Computed values

## ZnN2H4Te (P21), neutral H vacancy (site 1 of 4), 32-atom cell
DSH results
calculated largest energy gap near the Fermi level: 3.215 eV
calculated gap between the highest occupied and lowest unoccupied levels: 3.215 eV
total spin moment m_s of the cell: 1 Bohr magnetons